DFT results

According to r²SCAN, tetragonal intermetallic SrAg2GaAl (P4/nmm) has an ε2^inter(0.5 eV) of 80, an ε2^inter(0.75 eV) of 51, an ε2^inter(1 eV) of 34, an ε2^inter(1.25 eV) of 29, an ε2^inter(1.5 eV) of 19 and an ε2^inter(2 eV) of 10.